crystal, system, functional, remark, vertical trap level above the valence band edge for q = +3 → +2 [eV], "vertical charge transition level below the CBM, charge +3 to +2 [eV]", vertical trap level above the valence band edge for q = +1 → +2 [eV], "vertical charge transition level below the CBM, charge +1 to +2 [eV]", vertical trap level above the valence band edge for q = 0 → +1 [eV], "vertical charge transition level below the CBM, charge 0 to +1 [eV]"
amorphous InGaZnO (atomic ratio In:Ga:Zn:O = 14.3:14.3:14.3:57.1), "interstitial Pt atom (Pt_i), mean of the individual site values", HSE06, this method missed its lab check; a learned potential made the glass, 2.02, 0.67, 0.74, 1.95, 0.81, 1.88